DFT (r2SCAN) gives diniobium nitride (I4₁/amd) a net magnetization of 0.00 μB per atom. r2SCAN+rVV10 gives Tl₄(CO₃)Cl₂ (Amm2) a net magnetization of 0.00 μB per atom. hybrid DFT (HSE06) gives Sr2Lu6O11 (P1) a net magnetization of 0.00 μB per atom. DFT (r2SCAN) gives ScMn₂Al₃ (Pmmm) a net magnetization of 0.00 μB per atom. r2SCAN+rVV10 predicts that Nb2SeI6 (P-1) has a net magnetization of 0.00 μB per atom. r2SCAN+rVV10 gives Ra₂PI (R3̄m) a net magnetization of 0.00 μB per atom. DFT (r2SCAN) gives NiIrZnGa (R3m) a net magnetization of 0.00 μB per atom. hybrid DFT (HSE06) gives B-niobium(V) oxide (C2/c) a net magnetization of 0.00 μB per atom. DFT (PBE) predicts that LaCuO2 (Pa-3) has a net magnetization of 0.00 μB per atom. DFT (r2SCAN) gives ScNi2Ge3 (I4/mmm) a net magnetization of 0.00 μB per atom. hybrid DFT (HSE06) predicts that Na₂SiN₂ (Ibam) has a net magnetization of 0.00 μB per atom. r2SCAN+rVV10 gives BaCrSi2O6 (I4/mmm) a net magnetization of 0.00 μB per atom. DFT (r2SCAN) predicts that Pb3Ta4O13 (R3m) has a net magnetization of 0.00 μB per atom. DFT (r2SCAN) gives manganese monoboride (I4₁/amd) a net magnetization of 1.09 μB per atom. Experimentally, MnB (Pnma) has a saturation moment per atom of 0.96 μB (0 K). DFT (r2SCAN) predicts that Ca₄U₂O₉ (Cc) has a net magnetization of 0.00 μB per atom. DFT (r2SCAN) predicts that Na2Ni2O4I (Cm) (remark: the magnetic order is undecided) has a net magnetization of 0.00 μB per atom. r2SCAN+rVV10 predicts that Cd₃Mn₂Te₅ (I4̄m2) has a net magnetization of 0.00 μB per atom. r2SCAN+rVV10 predicts that Sr₂Zn₂Sb₃As (I4mm) has a net magnetization of 0.00 μB per atom. DFT (r2SCAN) predicts that BHS (P3m1) has a net magnetization of 0.00 μB per atom. DFT (r2SCAN) gives HfTaIr₆ (P4/mmm) a net magnetization of 0.00 μB per atom. DFT (r2SCAN) gives Li3CuF6 (R-3) a net magnetization of 0.00 μB per atom. r2SCAN+rVV10 predicts that BeZn₂P₂ (P4₂/nmc) has a net magnetization of 0.00 μB per atom. r2SCAN+rVV10 predicts that K₄Li₂Cd₂S₅ (I4̄m2) has a net magnetization of 0.00 μB per atom. r2SCAN+D4 predicts that SbAsTe₃ (R3m) has a net magnetization of 0.00 μB per atom. DFT (r2SCAN) gives BaSrThO₄ (Pmc2₁) a net magnetization of 0.00 μB per atom. r2SCAN+rVV10 gives YAlSe₃ (Pnma) a net magnetization of 0.00 μB per atom. DFT (r2SCAN) gives HfV₂ (I4₁/amd) a net magnetization of 0.00 μB per atom. HSE06+D3 predicts that chlorine nitrate (P2₁2₁2₁) has a net magnetization of 0.00 μB per atom. DFT (PBE) predicts that AgAlSiO₄ (I4̄) has a net magnetization of 0.00 μB per atom. r2SCAN+rVV10 predicts that CsSrRu₄As₄ (P4/mmm) has a net magnetization of 0.00 μB per atom. DFT (r2SCAN) predicts that Mn₂PbAs₂ (I4/mmm) has a net magnetization of 0.00 μB per atom. DFT (PBE) predicts that CrSbS₈ (P1) has a net magnetization of 0.00 μB per atom.